## ZrNbO4 [R-3m]
DFT-LDA results
N(E) within ~0.2 eV of EF: 0.910 states/eV per atom

## CuInAl [Fmmm]
DFT-LDA results
N(E) within ~0.2 eV of EF: 0.343 states/eV per atom

## Ta2TiVB4 [P2/m]
DFT (PBEsol) results
N(E) within ~0.2 eV of EF: 0.274 states/eV per atom

## InGeSbTe4 [I-4m2], with the lattice vectors of GaGeSbTe4
r2SCAN meta-GGA results
N(E) within ~0.2 eV of EF: 0.314 states/eV per atom